DFT results

reaction cyclo[CH2CHCHCH2CHCHCHCH]* → cyclo[CCH2CHCHCHCHCH2CH]* + H* on Al/Cu-terminated θ-CuAl2(101)
functional: harmonic transition-state theory on RPBE//rev-vdW-DF2
log10 of the reactive uptake coefficient per gas-surface collision at T = 300 °C: -18.9